DFT results

Formula, Space group, System, Method, Remark, Work function [eV]
SnMo₂WTe₈, #6, "atomically thin sheet, 1 layer thick", LDA, doubtful, 4.75